Computed values

free pair of neutral chromium and nickel atoms, zero of energy at infinitely separated atoms, lowest electronic state obtained by scalar-relativistic CCSD(T) (remark: not checked against measurements) → pair potential V(r) at r = 0.25 Å 7347.6 eV, pair potential V(r) at r = 0.3 Å 4726.6 eV, pair potential V(r) at r = 0.35 Å 3212.3 eV, pair potential V(r) at r = 0.4 Å 2282.5 eV, pair potential V(r) at r = 0.45 Å 1605.2 eV, pair potential V(r) at r = 0.5 Å 1118.1 eV
cuprite copper(I) oxide, Cu-site Pt (Pt_Cu), chemical potentials referenced to the elemental phases by r²SCAN with HSE06 band edges (remark: not checked against measurements) → formation energy ΔE_f with the Fermi level at the center of the bandgap 0.84 eV, energetically most favorable charge state, Fermi level halfway between VBM and CBM 0.00 e
Li2AuSn2 [I41/amd], after r2SCAN structural relaxation by r²SCAN + Boltzmann transport with a constant relaxation time (remark: this method missed its lab check on Hall coefficients for a constant mean free path) → ordinary R_H at 295 K (H ∥ a, low-field limit, negative if electron-like) 3.31 ×10⁻¹⁰ m³/C, ordinary Hall coefficient R_0 in the low-field limit (T = 295 K, H ∥ c, negative for electrons) 2.01 ×10⁻¹⁰ m³/C, orientation-averaged normal Hall coefficient at 295 K (low field, negative for n-type conduction) 2.87 ×10⁻¹⁰ m³/C
interstitial H in non-crystalline Ga-Zn oxide of metal ratio Ga:Zn = 1:1, 162-atom supercell, sample 4 by HISS + transition-state theory with r²SCAN prefactors (remark: a learned potential made the glass; the activation energy is too high, to judge by measurements; the highest saddle's energy is only estimated) → log₁₀(D / cm² s⁻¹) at 100 °C for E_F = E_CBM, including trapping at q = -1 -24.6, log₁₀(D / cm² s⁻¹) at 200 °C for E_F = E_CBM, including trapping at q = -1 -19.6, log₁₀(D / cm² s⁻¹) at 300 °C for E_F = E_CBM, including trapping at q = -1 -16.4, log₁₀(D / cm² s⁻¹) at 400 °C for E_F = E_CBM, including trapping at q = -1 -14.1
Al2O3 on Si(001), Si atom (bonded to 3 Si at 2.38 to 2.43 Å; 0.0 Å from the defect's centre; 0.2 Å into the Si from the interface) at a Si dangling bond (backed by three Si) (charge -1; 0.2 Å into the Si from the interface) in a stack by r²SCAN ΔSCF on HSE06 geometries (remark: atoms' shifts narrowly missed their lab check; one small model of the interface; the frozen core made Si's shifts 12% too large in test molecules) → binding-energy shift of the Si 2p photoemission line from its mean position in the defect-free Si interior -1.32 eV
gas-phase ligand exchange SiH2Cl2 + SiH2Cl2 → SiHCl3 + SiH3Cl by transition-state theory with Eckart tunneling on ωB97M-V//ωB97X-D3(BJ) (remark: not checked against measurements) → common logarithm of the limiting high-pressure reaction probability per collision at 100 °C -29.0, common logarithm of the limiting high-pressure reaction probability per collision at 200 °C -23.9, common logarithm of the limiting high-pressure reaction probability per collision at 300 °C -20.5, common logarithm of the limiting high-pressure reaction probability per collision at 400 °C -18.2
aqueous conversion of [YF4(H2O)3]⁻ (distorted capped trigonal prismatic, singlet) to [YF4(H2O)]⁻ (trigonal bipyramidal, singlet), H₂O(l) used to balance the equation by r²SCAN-D4/SMD//B3LYP-D4 with no outer waters (remark: not checked against measurements) → change in standard Gibbs free energy at 25 °C -1.9 kJ mol⁻¹
gallium zinc oxide (amorphous, 5 Ga per 1 Zn), Zn atom (bonded to 4 O; 3.78 Å from the defect) at interstitial H (charge -1; as H on metal; nearest metals Ga at 1.7 Å, Ga at 2.0 Å, Ga at 2.5 Å, Zn at 2.9 Å and Ga at 3.1 Å) by HSE06 on r²SCAN geometries (remark: such values missed their lab check; a learned potential made the glass; usually not the lowest form at this charge) → ⁶⁷Zn NMR quadrupolar coupling parameter C_Q 38.7 MHz
molybdenum (Mo) [Im-3m], vacancy-mediated migration of Fe, on the Mo sublattice, in a pair with one Mo vacancy by DFT-r2SCAN → iron Bader net charge in the minimum-energy state 0.01 e, Fe magnetic moment in the lowest-energy configuration 2.89 μ_B, relaxation volume in the lowest-energy state -8.6 Å3, shortest Fe-Mo distance in the lowest-energy state 2.70 angstrom
gallium(III) nitride (GaN) [P63mc], substitutional Sn on the Ga site at the (10-10) IDB*, q = +1 by HSE06 on r²SCAN geometries (remark: not checked against measurements) → segregation energy at the site closest to the fault plane (negative = bound) 0.085 eV, segregation energy at the lowest-energy site near the fault (negative = bound) -0.013 eV
O3 adsorbed on bare monoclinic HfO2(001), coverage 0.95 per nm², reacted: split into O2 (on Hf) and O (on Hf and O), 1 O-O bond opened by ωB97M-V//r²SCAN+rVV10 (remark: the surface is metastable, as it has a lower form; other products may be lower) → reactive adsorption energy from the gas (negative if exothermic) -1.43 eV
Ru(0001), with a quarter layer of O in hcp hollows (2×2), surface Ru atom (bonded to H and 9 Ru; 1.2 Å below the adsorbate-free surface's top heavy atom; one of 3 alike) beside intact adsorbed AlEt3, coverage 0.99 per nm² by r²SCAN+rVV10 → length of the Ru–H bond 1.97 angstrom, min. Ru-Ru bond distance 2.57 angstrom, longest Ru–Ru bond length 2.71 angstrom
amorphous In-Ga-Zn oxide (In:Ga:Zn = 1:1:4), O atom (bonded to 2 In and 2 Zn; 2.95 Å from the defect) at an O vacancy (charge +2; the missing O was bonded to 1 In and 3 Zn; nearest metals Zn at 2.0 Å, Zn at 2.3 Å, In at 2.4 Å, Zn at 2.6 Å and Zn at 3.3 Å) by DFT-r2SCAN (remark: such values missed their lab check; a learned potential made the glass; the sign means little, as η is near 1) → ¹⁷O quadrupolar coupling constant C_Q 3.71 MHz, quadrupolar asymmetry 0.98
GaN (wurtzite), In content 16.7% of cation sites, (0001) epitaxial film, 0% biaxial strain, alloy modeled by one Ga40In8N48 SQS by DFT (LDA) (remark: not checked against measurements) → ε_⊥^S (static, E ⊥ c) 10.32, static dielectric tensor component ε_33 at fixed strain 11.40
(0001)-oriented β-Si3N4 with 6.0 NH2 and 6.0 NH surface species per nm², band of the rock of NH2 bonded to Si (the lower in wavenumber of 2 such; 2 modes per cell) at the reacting site after the step N-H* + SiMe3(NMe2) → N-SiMe2(NMe2)* + CH4, computational cell 1.5 nm² in area by rev-vdW-DF2 (remark: such values missed their lab check in r2SCAN+rVV10; the product may have lower forms; less sure, as it couples to atoms that were held) → intensity-weighted band centre (harmonic) 851 cm^-1
4H-silicon carbide, P-O pair (P_C–O_C), ground-state structure at each charge state q by DFT-r2SCAN (remark: not checked against measurements) → lowest principal value of the defect elastic dipole, q = +1, Fermi energy at the valence-band maximum (expansion positive) 6.4 eV, intermediate principal value of the elastic dipole tensor (positive = expansive) for charge state +1, Fermi level at the VBM 16.8 eV, maximum principal elastic dipole, charge +1, E_F − E_VBM = 0 (positive for expansion) 33.8 eV
clean Rh(111), surface Rh atom (bonded to 9 Rh, and to F of the adsorbate; level with the adsorbate-free surface's top heavy atom; one of 8 alike) beside reacted NF3 (split into N (on Rh) and 3 × F (on Rh)), areal coverage of 1.01 per square nanometer by RPBE ΔSCF on r²SCAN+rVV10 geometries (remark: its lab check passed, but had no case like this; other products may be lower) → Rh 3d5/2 BE (vs. E_F, one-point calibration to experiment) 306.85 eV, XPS chemical shift of Rh 3d5/2 from the substrate component -0.37 eV
gallium zinc oxide (amorphous, 2 Ga per 1 Zn), O atom (bonded to 2 Ga and 1 Zn; 2.73 Å from the defect) at interstitial H (charge -1; as a hydroxyl; nearest metals Ga at 2.4 Å, Zn at 2.4 Å, Ga at 2.7 Å, Ga at 2.9 Å and Ga at 2.9 Å) by HSE06 on r²SCAN geometries (remark: such values missed their lab check; a learned potential made the glass; metals trap two of the electrons, and in HSE06 such forms are almost never as stable as charge +1; includes a lasting rearrangement of the glass) → ¹⁷O quadrupolar coupling constant C_Q 5.22 MHz
an O vacancy near the interface of Al2O3 on GaN(0001), 3.2 Å into the amorphous Al2O3 from interface 2, the N face, (000-1), of GaN against Al2O3, at a site bonded to 3 Al by HISS (remark: one site in one model; shallow levels aren't counted; includes a wider rearrangement of the stack; a lower structure may be missing) → stable charge state at the VBM of GaN 2 e, charge state with the lowest formation energy for E_F at the CBM of GaN 0.00 e
gaseous Mo(acac)2, name: bis(acetylacetonato)molybdenum by binary-encounter-Bethe (BEB) theory on Hartree-Fock orbitals with an ωB97M-V threshold (remark: not checked against measurements; Hartree-Fock's electronic state may differ from DFT's) → 8 eV total electron ionisation (EI) cross-section 0.204 Å², 10 eV total electron ionisation (EI) cross-section 0.881 Å², 12 eV total electron ionisation (EI) cross-section 2.09 Å², 15 eV total electron ionisation (EI) cross-section 4.44 Å², 20 eV total electron ionisation (EI) cross-section 10.7 Å², 30 eV total electron ionisation (EI) cross-section 20.8 Å²
one Se adatom on the S-terminated face of free-standing Janus WSSe monolayer (2H phase) by r²SCAN+rVV10 (remark: such values missed their lab check) → (+/0) charge transition level above the VBM -0.27 eV, (+/0) charge transition level below the CBM 2.12 eV, ε(+1/0) vs. vacuum -5.94 eV, (0/-) charge transition level above the VBM 2.22 eV, (0/-) charge transition level below the CBM -0.37 eV, ε(0/-1) vs. vacuum -3.45 eV
one absorbed water molecule (undissociated or split into a hydroxyl pair) in an amorphous oxide with cation ratio In:Ga:Zn = 2:3:1, at a site beside a void where it rests at charge 0 as two hydroxyls, with O bonded to Zn at 2.03 Å, In at 2.17 Å, In at 2.49 Å, and O bonded to Zn at 2.00 Å, In at 2.18 Å, In at 2.29 Å by HSE06 (relaxed in HSE06) (remark: a learned potential made the glass; not checked against measurements, and a related check on crystals missed; one site in one model) → energy difference ΔE (two hydroxyls minus intact molecule) -0.72 eV
a free-standing (001) film of 6 cation layers cut from brookite (Pbca) TiO2, indexed on a 9.2 × 5.4 × 5.1 Å cell, with 2 × (O replaced by NH) on each face per 50 Å² cell by one-shot HSE06 on r²SCAN+rVV10 orbitals and geometries (remark: not checked against measurements; sensitive to the arrangement of H; one-shot gaps come out too wide in this compound; the k-mesh can miss a band edge) → EA (bulk band edge, mean of both faces) 3.20 eV
F/α-cristobalite SiO2(101) at a coverage of 4.9 nm⁻², etch step (*O)3SiF + HF(g) + HF(g) → (*O)2SiF2 + *OH + HF(g) (HF breaking the Si-O back bond, with a second HF as the proton's relay), simulation box with 1.63 nm² in-plane area by HSE06-D3(BJ)//r²SCAN+rVV10 (remark: r2SCAN+rVV10 missed its lab check on barriers) → forward barrier from the adsorbed state 1.05 eV, E_TS (relative to separated reactants) 0.46 eV, energy barrier for the back reaction from the adsorbed product complex 0.57 eV